Simulation summary

1. α-aluminum(III) oxide (R-3c, no. 167), carbon replacing oxygen neighboring gallium replacing aluminum (CO–GaAl), charge 0, spin 1, about C1 symmetry, nucleus: Al with 5 O at 1.85 to 1.99 Å and 1 C at 1.94 Å, 1.94 Å from the atom with the most spin: r2SCAN on HSE06 geometries quadrupole coupling eQVzz/h of ²⁷Al -9.44 MHz, net spin on the atom (in its Voronoi cell) 0.031 electrons